Simulation summary

Y<sub>2</sub>Pt<sub>4</sub>P<sub>3</sub> (I-4m2, No. 119) / r2SCAN / states at the Fermi level 0.25 per eV per atom